| Formula | Space group | Functional | Result |
|---|---|---|---|
| La2Pt4CuZn3 | P-4m2 | r2SCAN | Vzz at the La nucleus 1.98 ×10²¹ V/m²; asymmetry parameter of the electric field gradient at La 0.13; La quadrupolar coupling magnitude 9.88 MHz; highest La NQR frequency 2.11 MHz; Vzz at the Cu nucleus -0.15 ×10²¹ V/m²; asymmetry parameter of the electric field gradient at Cu 0.00 |
| Sn4SiSe6 | Cc | r2SCAN+rVV10 | Vzz at the Si nucleus -1.46 ×10²¹ V/m²; asymmetry parameter of the electric field gradient at Si 0.56 |
| ScCoSi2 | Immm | r2SCAN | Vzz at the Co nucleus 2.69 ×10²¹ V/m²; asymmetry parameter of the electric field gradient at Co 0.93; Co quadrupolar coupling magnitude 27.3 MHz; highest Co NQR frequency 5.31 MHz |
| InCrO4F | C2/m | r2SCAN | Vzz at the In nucleus 2.76 ×10²¹ V/m²; asymmetry parameter of the electric field gradient at In 0.31; In quadrupolar coupling magnitude 51.5 MHz; highest In NQR frequency 8.52 MHz; Vzz at the Cr nucleus -1.03 ×10²¹ V/m²; asymmetry parameter of the electric field gradient at Cr 0.31 |
| GdRh2B2C | I4/mmm | r2SCAN | Vzz at the B nucleus -1.49 ×10²¹ V/m²; asymmetry parameter of the electric field gradient at B 0.00; B quadrupolar coupling magnitude 1.46 MHz; highest B NQR frequency 0.730 MHz; Vzz at the C nucleus -2.71 ×10²¹ V/m²; asymmetry parameter of the electric field gradient at C 0.00 |
| Sr2ZnSn3 | Pmm2 | r2SCAN | Vzz at the Zn nucleus 3.64 ×10²¹ V/m²; asymmetry parameter of the electric field gradient at Zn 0.73; Zn quadrupolar coupling magnitude 10.7 MHz; highest Zn NQR frequency 2.97 MHz |
| Y3Ru3Zn | Cmcm | r2SCAN | Vzz at the Zn nucleus 8.64 ×10²¹ V/m²; asymmetry parameter of the electric field gradient at Zn 0.64; Zn quadrupolar coupling magnitude 25.5 MHz; highest Zn NQR frequency 7.15 MHz |
| NiAs-type FeN | P6_3/mmc | r2SCAN | Vzz at the Fe nucleus -0.53 ×10²¹ V/m²; asymmetry parameter of the electric field gradient at Fe 0.00; Vzz at the N nucleus 1.00 ×10²¹ V/m²; asymmetry parameter of the electric field gradient at N 0.00; N quadrupolar coupling magnitude 0.494 MHz; highest N NQR frequency 0.370 MHz |
| Rb2(AsF6)Br | C2/m | r2SCAN | Vzz at the Rb nucleus -1.92 ×10²¹ V/m²; asymmetry parameter of the electric field gradient at Rb 0.92; Rb quadrupolar coupling magnitude 6.21 MHz; highest Rb NQR frequency 3.51 MHz; Vzz at the As nucleus 1.86 ×10²¹ V/m²; asymmetry parameter of the electric field gradient at As 0.06 |
| CaIr2Si2 | I4/mmm | r2SCAN | Vzz at the Ca nucleus -2.16 ×10²¹ V/m²; asymmetry parameter of the electric field gradient at Ca 0.00; Ca quadrupolar coupling magnitude 2.14 MHz; highest Ca NQR frequency 0.458 MHz; Vzz at the Si nucleus 0.81 ×10²¹ V/m²; asymmetry parameter of the electric field gradient at Si 0.00 |
| BaMg2Ga6 | Immm | r2SCAN | Vzz at the Ba nucleus 5.55 ×10²¹ V/m²; asymmetry parameter of the electric field gradient at Ba 0.16; Ba quadrupolar coupling magnitude 31.7 MHz; highest Ba NQR frequency 15.9 MHz; Vzz at the Mg nucleus -0.88 ×10²¹ V/m²; asymmetry parameter of the electric field gradient at Mg 0.26 |
| Y2MnCo3 | P63/mmc | r2SCAN | Vzz at the Y nucleus 0.19 ×10²¹ V/m²; asymmetry parameter of the electric field gradient at Y 0.00; Vzz at the Mn nucleus -6.32 ×10²¹ V/m²; asymmetry parameter of the electric field gradient at Mn 0.00; Mn quadrupolar coupling magnitude 50.4 MHz; highest Mn NQR frequency 15.1 MHz |
| Ca2AlGe2 | C2/m | r2SCAN | Vzz at the Al nucleus 0.47 ×10²¹ V/m²; asymmetry parameter of the electric field gradient at Al 0.67; Al quadrupolar coupling magnitude 1.67 MHz; highest Al NQR frequency 0.466 MHz |
| Zr4Mo3 | P6/mmm | r2SCAN | Vzz at the Mo nucleus -7.03 ×10²¹ V/m²; asymmetry parameter of the electric field gradient at Mo 0.20; Mo quadrupolar coupling magnitude 3.74 MHz; highest Mo NQR frequency 1.11 MHz |
| BiInRuO6 | P-31c | r2SCAN | Vzz at the O nucleus -7.54 ×10²¹ V/m²; asymmetry parameter of the electric field gradient at O 0.94; O quadrupolar coupling magnitude 4.66 MHz; highest O NQR frequency 1.25 MHz |
| Ra3Sc2S6 | I4/mmm | r2SCAN+rVV10 | Vzz at the Sc nucleus 2.81 ×10²¹ V/m²; asymmetry parameter of the electric field gradient at Sc 0.00; Sc quadrupolar coupling magnitude 15.0 MHz; highest Sc NQR frequency 3.20 MHz |
| La2NiRhO6 | P2_1/c | r2SCAN+U | Vzz at the La nucleus -10.3 ×10²¹ V/m²; asymmetry parameter of the electric field gradient at La 0.79; La quadrupolar coupling magnitude 51.2 MHz; highest La NQR frequency 10.2 MHz; Vzz at the Ni nucleus 1.36 ×10²¹ V/m²; asymmetry parameter of the electric field gradient at Ni 0.94 |
| MoNi2Pt2 | C2/m | r2SCAN | Vzz at the Mo nucleus 4.79 ×10²¹ V/m²; asymmetry parameter of the electric field gradient at Mo 0.37; Mo quadrupolar coupling magnitude 2.55 MHz; highest Mo NQR frequency 0.746 MHz; Vzz at the Ni nucleus -2.39 ×10²¹ V/m²; asymmetry parameter of the electric field gradient at Ni 0.59 |
| Y2ZrIr2In3 | Amm2 | r2SCAN | Vzz at the Y nucleus 8.55 ×10²¹ V/m²; asymmetry parameter of the electric field gradient at Y 0.29; Vzz at the Zr nucleus 11.2 ×10²¹ V/m²; asymmetry parameter of the electric field gradient at Zr 0.09; Zr quadrupolar coupling magnitude 47.7 MHz; highest Zr NQR frequency 14.3 MHz |
| Ca2Rh3Al9 | Cmcm | r2SCAN | Vzz at the Ca nucleus -0.51 ×10²¹ V/m²; asymmetry parameter of the electric field gradient at Ca 0.91; Ca quadrupolar coupling magnitude 0.506 MHz; highest Ca NQR frequency 0.099 MHz |
| wurtzite-stannite Cu2MgSiSe4 | - | r2SCAN | Vzz at the Cu nucleus -1.49 ×10²¹ V/m²; asymmetry parameter of the electric field gradient at Cu 0.93; Cu quadrupolar coupling magnitude 7.93 MHz; highest Cu NQR frequency 4.50 MHz; Vzz at the Mg nucleus 0.43 ×10²¹ V/m²; asymmetry parameter of the electric field gradient at Mg 0.07 |
| Pd4AlGe | Pmc2_1 | r2SCAN | Vzz at the Al nucleus 1.34 ×10²¹ V/m²; asymmetry parameter of the electric field gradient at Al 0.56; Al quadrupolar coupling magnitude 4.75 MHz; highest Al NQR frequency 1.35 MHz; Vzz at the Ge nucleus 5.92 ×10²¹ V/m²; asymmetry parameter of the electric field gradient at Ge 0.09 |
| Y2Pd3GaGe4 | P-4m2 | r2SCAN | Vzz at the Y nucleus 5.24 ×10²¹ V/m²; asymmetry parameter of the electric field gradient at Y 0.06; Vzz at the Ga nucleus -2.96 ×10²¹ V/m²; asymmetry parameter of the electric field gradient at Ga 0.00; Ga quadrupolar coupling magnitude 12.2 MHz; highest Ga NQR frequency 6.12 MHz |
| Mg8RhSn2 | Immm | r2SCAN | Vzz at the Rh nucleus -5.37 ×10²¹ V/m²; asymmetry parameter of the electric field gradient at Rh 0.12; Vzz at the Sn nucleus 2.49 ×10²¹ V/m²; asymmetry parameter of the electric field gradient at Sn 0.82 |
| BaYPt10 | Pmmm | r2SCAN | Vzz at the Ba nucleus 10.8 ×10²¹ V/m²; asymmetry parameter of the electric field gradient at Ba 0.06; Ba quadrupolar coupling magnitude 61.6 MHz; highest Ba NQR frequency 30.8 MHz; Vzz at the Y nucleus 9.99 ×10²¹ V/m²; asymmetry parameter of the electric field gradient at Y 0.17 |
| Rb3(B12H12)Br | R-3m | r2SCAN | Vzz at the Rb nucleus -3.04 ×10²¹ V/m²; asymmetry parameter of the electric field gradient at Rb 0.21; Rb quadrupolar coupling magnitude 9.81 MHz; highest Rb NQR frequency 4.94 MHz; Vzz at the Br nucleus -1.32 ×10²¹ V/m²; asymmetry parameter of the electric field gradient at Br 0.00 |
| CoMn2S4 | C2/m | r2SCAN | Vzz at the Co nucleus 6.70 ×10²¹ V/m²; asymmetry parameter of the electric field gradient at Co 0.75; Co quadrupolar coupling magnitude 68.0 MHz; highest Co NQR frequency 13.7 MHz; Vzz at the Mn nucleus -0.46 ×10²¹ V/m²; asymmetry parameter of the electric field gradient at Mn 0.17 |
| Sr6AlIr2O12 | C2/m | r2SCAN | Vzz at the Al nucleus -1.84 ×10²¹ V/m²; asymmetry parameter of the electric field gradient at Al 0.03; Al quadrupolar coupling magnitude 6.52 MHz; highest Al NQR frequency 1.96 MHz |
| C16H18O2 | Fdd2 | r2SCAN+rVV10 | Vzz at the O nucleus 17.5 ×10²¹ V/m²; asymmetry parameter of the electric field gradient at O 0.69; O quadrupolar coupling magnitude 10.8 MHz; highest O NQR frequency 3.02 MHz |
| La2OI3 | C2/m | r2SCAN+rVV10 | Vzz at the O nucleus -0.79 ×10²¹ V/m²; asymmetry parameter of the electric field gradient at O 0.10; O quadrupolar coupling magnitude 0.491 MHz; highest O NQR frequency 0.147 MHz |
| Li3MnPtO6 | C2 | r2SCAN | Vzz at the Mn nucleus 2.67 ×10²¹ V/m²; asymmetry parameter of the electric field gradient at Mn 0.03; Mn quadrupolar coupling magnitude 21.3 MHz; highest Mn NQR frequency 6.39 MHz |
| CuGaCrO4 | C2221 | r2SCAN+U | Vzz at the Cu nucleus -21.5 ×10²¹ V/m²; asymmetry parameter of the electric field gradient at Cu 0.46; Cu quadrupolar coupling magnitude 114 MHz; highest Cu NQR frequency 59.1 MHz; Vzz at the Cr nucleus 2.69 ×10²¹ V/m²; asymmetry parameter of the electric field gradient at Cr 0.30 |